Calculated properties

| crystal | system | theory | remark | calculated energy gap (counting any defect levels) [eV] |
|---|---|---|---|---|
| cation–anion codoped Pca2₁ HfO<sub>2</sub> (La on 3.12% of cation sites, F on 1.56% of anion sites) | zero stress, one Hf<sub>31</sub>LaO<sub>63</sub>F special quasirandom structure (SQS) | HSE06 on r²SCAN+rVV10 geometries | not checked against measurements | 6.02 |